rev-vdW-DF2 run on CHC adsorbed on the Ni(111) surface finished: shortest C–Ni bond length between adsorbate and surface = 1.81 Å, C-C bond length of the adsorbed species = 1.36 Å, internal C-H bond length of the adsorbate = 1.10 Å
vdW-DF2 run on acetone adsorbed on bare NiAl(110), intact molecule, surface coverage 1.08 nm^-2 finished: shortest bond from adsorbate C to surface Ni = 2.02 Å